First-principles data

Mg-Hf-Au compound MgHfAu4 in C2/m | DFT-r2SCAN | real part of the dielectric function at 633 nm 3.8 | absorptive part ε2 of the complex permittivity for 633 nm light 19
Sc2Pt4AlSn in Amm2 | DFT-r2SCAN | real part of the dielectric function at 633 nm 1.9 | absorptive part ε2 of the complex permittivity for 633 nm light 22
CaScPdPt in F-43m | DFT-r2SCAN | real part of the dielectric function at 633 nm -6.6 | absorptive part ε2 of the complex permittivity for 633 nm light 10
hafnium titanium tantalum nitride (Hf2Ti3TaN6) in C2/m | DFT-r2SCAN | real part of the dielectric function at 633 nm -14 | absorptive part ε2 of the complex permittivity for 633 nm light 4.0
Sc-Mg-Hf compound Sc4Mg5Hf in P4/mmm | DFT-r2SCAN | real part of the dielectric function at 633 nm -2.4 | absorptive part ε2 of the complex permittivity for 633 nm light 20
Sr3Cu2Zn9 in Immm | DFT-r2SCAN | real part of the dielectric function at 633 nm -9.9 | absorptive part ε2 of the complex permittivity for 633 nm light 17
Nb-Rh-Pt compound Nb2RhPt in I4/mmm | DFT-r2SCAN | real part of the dielectric function at 633 nm -4.2 | absorptive part ε2 of the complex permittivity for 633 nm light 36
Y-Rh-Al compound Y2RhAl in P21/m | DFT-r2SCAN | real part of the dielectric function at 633 nm -8.4 | absorptive part ε2 of the complex permittivity for 633 nm light 14